Computed values

r2SCAN gives CsKMgPb (Amm2, No. 38) a V/N of 45 Å³/atom.